DFT results

Within r²SCAN+rVV10, tetragonal KIn4I5 (space group I4/m, #87) is found to have a hole mass (harmonic mean over directions) of 0.442 m_e.
Within HSE06, NiAs-type TiAs (pressurized to 2 GPa) is found to have a volume of 17.1 Å³ per atom.
half-Heusler YPdSb (space group F-43m, #216) was studied in PBEsol (remark: without LO-TO splitting), where its top optical phonon equals 179 cm⁻¹.
Co3Pt (space group Pm-3m) was studied in optB86b-vdW, where its density of states within about 0.4 eV of the Fermi level equals 1.211 states/eV per atom, its spin polarisation near the Fermi level equals -56.31 % and its largest spin moment on one atom equals 1.707 μB.
Within MACE-MPA-0 (machine-learned potential), cubic Mn2FeGe (space group F-43m, #216) is found to have a lowest optical phonon at the zone centre (negative if imaginary) of 182.5 cm⁻¹.
tetragonal VPtGa2 (space group P4/mmm, #123) was studied in r²SCAN, where its volume equals 14.3 Å³ per atom.
cubic MgO (space group Fm-3m, #225) (uniaxially strained by +2% along [001], zero transverse strain) was studied in GW (G0W0@HSE06), where its computed band gap equals 7.91 eV. When unstrained MgO (Fm-3m) is measured, the band gap is 7.8 eV (direct).
Within rev-vdW-DF2, CTe2 (space group R-3c) is found to have a volume of 34.2 Å³ per atom.
rhombohedral In6NP4As (space group R3, #146) was studied in GFN1-xTB (tight binding), where its volume equals 24.9 Å³ per atom.
Within PBEsol, CrRu2Pb (space group R-3m) (on the lattice of CrRu2Sn) is found to have a net moment of 0.00 μB per atom.
tetragonal Cr2Ga (space group I4/mmm, #139) was studied in PBEsol, where its lowest optical phonon at the zone centre (negative if imaginary) equals 206.7 cm⁻¹.
tetragonal Mo5PtAl2 (space group P-4m2, #115) was studied in PBEsol, where its bulk modulus equals 232 GPa.